YRuIr in Imma, +3% biaxial strain in the (001) plane by PBEsol (remark: without LO-TO splitting) -> highest Γ-point phonon frequency 231 1/cm
ordered In₀.₂Ga₀.₈As₀.₂Sb₀.₈ in R3m by r2SCAN (remark: without LO-TO splitting) -> highest Γ-point phonon frequency 248 1/cm
F₆ReSr in R-3 by HSE06 (remark: without LO-TO splitting) -> highest Γ-point phonon frequency 660 1/cm
LaPtSn in P-6m2, biaxially strained by -3.6% in the (11-20) plane, cell otherwise fixed by PET-MAD-S 1.6 (machine-learned potential) (remark: without LO-TO splitting) -> highest Γ-point phonon frequency 201 1/cm
As₄Au₂Ba₃Hg₂ in P-3m1 by MACE-MPA-0 (machine-learned potential) (remark: without LO-TO splitting) -> highest Γ-point phonon frequency 150 1/cm
CsRbTeF6 in P3 by PBEsol (remark: without LO-TO splitting) -> highest Γ-point phonon frequency 505 1/cm
CaCdO2 in P3121 by r2SCAN (remark: without LO-TO splitting) -> highest Γ-point phonon frequency 518 1/cm
hafnium(IV) fluoride in Fdd2 by r2SCAN (remark: without LO-TO splitting) -> highest Γ-point phonon frequency 666 1/cm
Ba₂O₆TaTi in Fm-3m by PET-OMAD-S (machine-learned potential) (remark: without LO-TO splitting) -> highest Γ-point phonon frequency 746 1/cm
C₅Si₃Ti₂ in P3m1, fixed W₂Si₃C₅ cell by MACE-MPA-0 (machine-learned potential) (remark: without LO-TO splitting) -> highest Γ-point phonon frequency 714 1/cm
Cs2SrMg2S4 in C2/m, -1.6% biaxial strain in the (001) plane by HSE06 (remark: without LO-TO splitting) -> highest Γ-point phonon frequency 397 1/cm
SnSi3 in Imm2 by HSE06 (remark: without LO-TO splitting) -> highest Γ-point phonon frequency 478 1/cm